Within GGA-PBEsol, anatase-type ZrO2 in I41/amd (+1% uniaxial strain along [001]) is found to have a lattice constant a of 3.988 Å, a lattice constant c of 10.77 Å, a density of 4.779 g/cm³, a mean distance to the nearest neighbour of 2.065 Å, a shortest distance from O to its first shell of neighbours of 2.065 Å and a longest distance from O to its first shell of neighbours of 2.156 Å. As measured, unstrained ZrO2 (phase not stated) has a density of 5.76 g/cm³. monoclinic ordered HfSe0.5Te1.5 in Pm was studied in PET-MAD-S 1.6 (machine-learned potential), where its bulk modulus equals 19 GPa. Within r²SCAN, tetragonal Ti2CN in P4/mmm (-1% [100] uniaxial strain) is found to have a volume of 9.7 Å³ per atom. tetragonal NiAg2Zn in P4/mmm was studied in AM05, where its volume equals 14.2 Å³ per atom. Within GGA-PBEsol, NiAs-type NiSb (-1% (0001) biaxial strain) is found to have a density of states within about 0.2 eV of the Fermi level of 0.469 states/eV per atom, a mean Fermi velocity of 6.459 10⁵ m/s, an energy relative to the unstrained cell of 2.185 meV/atom and a mean in-plane stress, positive in tension of -2.255 GPa. Within PET-OMat-S (machine-learned potential), orthorhombic ReNiP in Pnma (remark: without LO-TO splitting) is found to have a highest zone-center phonon frequency of 432 cm⁻¹. Within GGA-PBEsol, rhombohedral ordered CdS0.6Se0.4 in R3m is found to have a density of 5.185 g/cm³, a mean distance to the nearest neighbour of 2.555 Å, a lattice constant a of 4.196 Å, a lattice constant c of 51.42 Å and a mean distance from the Cd site to its 4 nearest neighbours of 2.571 Å. Within PET-OMat-S (machine-learned potential), an atomically thin sheet of SnHgTeSe (ε_yy = +1.5%, other strain components zero, y in-plane and ⊥ shortest lattice vector) is found to have an energy relative to the unstrained cell of 1.420 meV/atom and a uniaxial stress, positive in tension of 0.680 N/m.